## A-type La2O3, nearest-neighbor Al_La–V_O pair, charge +1, spin 1/2, on the O site with 6 La at a mean 2.73 Å, about Cs symmetry, nucleus: La with 6 O at 2.34 to 2.70 Å, with the most spin
r2SCAN on HSE06 geometries results
remark: the isotropic part lacks core polarization
¹³⁹La isotropic hyperfine coupling constant: 255 MHz
¹³⁹La dipolar hyperfine term A_dip (A∥ = A_iso + 2A_dip): 29.9 MHz